DFT results

a-HfO$_{2}$ slab with 6.7 surface OH per nm², reaction [C6H13S]* + HfCp(NMe2)3 → NMe2* + [C6H13S]Hf(C5H5)(NMe2)2 (HfCp(NMe2)3 = (cyclopentadienyl)tris(dimethylamido)hafnium) at a full inhibitor layer of hexanethiol (bound by HexSH + OH* → C6H13S* + H2O; 4.2 per nm²), less one molecule per cell,, 1.19 nm² supercell; ωB97M-V//r²SCAN+rVV10 (remark: not checked against measurements; one patch of a glass that a learned potential made); reaction energy before product desorption, relative to the separated reactants -1.02 eV; ΔE, separated reactants → separated products 0.06 eV
the reaction SiHF2* → SiF2* + H* on Mo(111); optB88-vdW//rev-vdW-DF2 (remark: not checked against measurements); ΔE$_{r}$ (each adsorbed species calculated separately) -0.12 eV